Compound; Symmetry; Method; Result
Cl1 F5 N1 Re1; P2_1/m; r2SCAN+rVV10 shifted to the HSE06 gap; "nb(589 nm) 1.68; principal refractive index at 589 nm (32° from a) 1.70; n (λ = 589 nm, E at 34° to c) 2.57"
Dy1 K3 Se6 Y2; C2/m; r2SCAN+rVV10 shifted to the HSE06 gap; "refractive index at 589 nm normal to the ab plane 2.30; real part of the refractive index for E ∥ a at 589 nm 2.45; nb(589 nm) 2.45"
B2 Pb2 S5; P4_12_12; r2SCAN shifted to the HSE06 gap; "n(E ⊥ c) at 589 nm 3.06; refractive index along the c axis at 589 nm 2.97"
C24H18CuN2O8; P-1; r2SCAN+rVV10 shifted to the HSE06 gap; "principal refractive index at 589 nm (18° from a) 1.55; n(589 nm) at 35° from the b axis 1.96; n (λ = 589 nm, E at 32° to c) 2.01"
Br1 In1 O3 Te1; P2_1/c; r2SCAN+rVV10 shifted to the HSE06 gap; "nb(589 nm) 2.05; n(589 nm) for E ⊥ bc 2.11; refractive index along the c axis at 589 nm 2.24"
Ag2 Ra1 Se4 Sn1; I222; r2SCAN+rVV10 shifted to the HSE06 gap; "real part of the refractive index for E ∥ a at 589 nm 2.99; nb(589 nm) 2.97; refractive index along the c axis at 589 nm 2.72"
Ca2 Ir1 O4; Pbca; r2SCAN shifted to the HSE06 gap; "real part of the refractive index for E ∥ a at 589 nm 0.81; nb(589 nm) 1.09; refractive index along the c axis at 589 nm 1.73"
Gd1 K3 O8 P2; P2_1/m; r2SCAN shifted to the HSE06 gap; "principal refractive index at 589 nm (20° from a) 1.62; nb(589 nm) 1.62; n (λ = 589 nm, E at 21° to c) 1.63"
Cl2 Na5 S4 Ta1; Amm2; r2SCAN+rVV10 shifted to the HSE06 gap; "real part of the refractive index for E ∥ a at 589 nm 1.95; nb(589 nm) 1.99; refractive index along the c axis at 589 nm 2.00"
K2PdS2; Immm; r2SCAN shifted to the HSE06 gap; "real part of the refractive index for E ∥ a at 589 nm 2.86; nb(589 nm) 2.44; refractive index along the c axis at 589 nm 1.97"
SrLaScO4; I4mm; r2SCAN shifted to the HSE06 gap; "n(E ⊥ c) at 589 nm 2.02; refractive index along the c axis at 589 nm 2.05"
Cs4 S6 Si1 Tc1; P1; r2SCAN+rVV10 shifted to the HSE06 gap; "principal refractive index at 589 nm (11° from a) 2.20; n (λ = 589 nm, E at 24° to c) 2.33; n(589 nm) at 45° from the b axis 2.41"